r²SCAN run on AgHg2GaSe4 (I-42m) finished: net magnetic moment μ = 0.00 μB per atom
r2SCAN+rVV10 run on TlLuTe2 (R-3m), (0001)-oriented surface (remark: may be polar) finished: surface energy σ = 0.71 J/m²